cubic indium oxide, beryllium atom occupying an indium lattice site (Be_In), charge 0, spin 1/2, on the In site with 6 O at a mean 2.19 Å, about C1 symmetry, nucleus: In with 6 O at 2.13 to 2.28 Å, 4.75 Å from the atom with the most spin; PBEsol on HSE06 geometries (remark: a lower, rearranged state exists); ¹¹⁵In nuclear quadrupole coupling constant -86.2 MHz; N↑ − N↓ in the atom's Voronoi cell 0.002 electrons